crystal & space group & method & density of states at the Fermi energy including spin-orbit interaction [per eV per atom] \\
\hline
In$_5$IrNa & P4/mmm & r2SCAN meta-GGA & 0.35 \\
Ge$_4$Ir$_5$La$_2$ & Fmmm & r2SCAN meta-GGA & 0.45 \\